* VMoN2 (P-3m1), (10-10) surface, 9.6 Å slab: DFT (LDA) (remark: doubtful: it includes the strain energy of another functional's geometry) surface energy σ 2.5 J m⁻²
* strontium (Sr) (Im-3m), (311) surface, 9.4 Å slab: DFT-PBEsol surface energy σ 0.5 J m⁻²
* Ag4Al (R-3m), (10-11) surface, 7.5 Å slab: EAM (force field) surface energy σ 1.1 J m⁻²
* IrPdSi2 (Pmn21), (100) surface, 5.2 Å film: DFT-r2SCAN (remark: doubtful: it includes the strain energy of another functional's geometry) surface energy σ 1.9 J m⁻²
* Pt (Fm-3m), (001) surface, 13.7 Å film: DFT-PBE (remark: doubtful: it includes the strain energy of another functional's geometry) surface energy σ 1.8 J m⁻² [expt.: Pt (Fm-3m): mean surface energy = 2.28 J/m² (solid at melting point)]
* NbReSi (P-62m), (10-10) surface, 17.7 Å slab: DFT-r2SCAN (remark: doubtful: it includes the strain energy of another functional's geometry) surface energy σ 2.7 J m⁻²
* SnGeO4 (I41md), (110) surface, 7.0 Å film: MACE-MPA-0+D3(BJ) (machine-learned potential) surface energy σ 1.3 J m⁻²
* AgCuS (Cmcm), (010) surface, 6.7 Å film: vdW-DF-cx (remark: doubtful: it includes the strain energy of another functional's geometry) surface energy σ 0.6 J m⁻²